Calculated properties

compound, symmetry, system, experiment, theory, remark, electron band mass [mₑ]
Mg₂SSe, P3m1, at 4 GPa, -, BLYP, -, 0.24
CuPt-ordered AsGa₂P, -, lattice parameters set to Al₂PAs values, -, PBE, -, 0.06
rubidium antimonide (Rb₃Sb), Fm3̄m, at 2 GPa, -, r²SCAN, -, 0.18
In3GaO6, R3, +2.4% biaxial strain in the (11-20) plane, -, r2SCAN+rVV10, -, 0.19
SSe₃Sn₄, Pm, -, -, GLLB-SC, -, 0.19
SiS2, P6222, -, -, r²SCAN, -, 0.35
copper aluminum sulfide (CuAlS₂), I4̄2d, lattice parameters set to CuAlSe₂ values, "unstrained CuAlS2 (I-42d): electron mass 0.12 m_e (single crystal, exciton reflectivity analysis)", PBEsol, -, 0.17
GePb₂Te₃, P3m1, -, -, PBE, -, 0.17
GaAl2Sb2As, Cm, -, -, LDA, doubtful: the gap is so narrow that the bands may be inverted, 0.05
BrGaS, Pmmn, -, -, r²SCAN, doubtful, 0.65
La3Ti2N3O4, I-4m2, -1.5% biaxial strain in the (001) plane, -, PBEsol, -, 0.41
Hf₂O₈SnZr, P1, "+2.4% strain along [001], no Poisson relaxation", -, r²SCAN, -, 1.33
C₂Cs₂Pd, P3̄m1, -, -, LDA, -, 0.42
α-Ga₄GeO₈, -, -, -, PBE+D3, -, 0.26
AlGa₂InO₆, R3, "(0001) biaxial strain, ε = -1.2%", -, PBE, -, 0.25
AlGa₂In₃P₆, P31m, "(0001) biaxial strain, ε = -2%", -, optB86b-vdW, doubtful, 0.12
Bi₂GeTe₄, R3̄m, "(0001) biaxial strain, ε = +2%", -, LDA, -, 0.12
Pb₅STe₄, I4/mmm, at 1 GPa, -, SCAN, -, 0.20
Ga₂In₃N₆Sc, C2/m, -, -, r²SCAN, -, 0.16
N₁₁Si₆Y₃, P4bm, +1% [001] uniaxial strain, -, mBJ, doubtful, 1.01
delafossite AgN₂Ta, R3̄m, "(0001) biaxial strain, ε = +2%", -, mBJ, -, 0.49
indium sesquioxide (In₂O₃), C2/m, "under biaxial strain of +2% in the (100) plane, other dimensions fixed", "unstrained In2O3 (cubic, Ia-3): electron mass 0.3 m_e", PBEsol, -, 0.14
AlGaN₆Sc₄, C2/m, -, -, LDA, doubtful, 0.37
rhombohedral barium titanium oxide, -, "under biaxial strain of +2.4% in the (0001) plane, other dimensions fixed", unstrained BaTiO3 (P4mm): electron mass 6.5 m_e, PBE, -, 2.35
Ag₂Br₆Sn, Fm3̄m, -, -, PBE, -, 0.39
lanthanum dititanate (La₂Ti₂O₇), Cmc2₁, "(001) biaxial strain, ε = -1.5%", -, PBE, doubtful, 2.34
KLaO₂, R3̄m, "under biaxial strain of +3.6% in the (101̄0) plane, other dimensions fixed", -, PBE, -, 0.48
cubic perovskite rubidium zinc fluoride, Pm3̄m, "(110) biaxial strain, ε = +1%", -, r²SCAN, -, 0.44
La₄O₉Y₂, C2/m, -, -, r²SCAN, -, 1.27
famatinite AlAs₄Ga₃, -, +3% [100] uniaxial strain, -, PBEsol+D3, -, 0.05
AlGa₄Sb₅, I4̄, -, -, r2SCAN+D3(BJ), -, 0.04
B₂O₇PbSc₂, R32, -, -, r²SCAN, doubtful, 1.98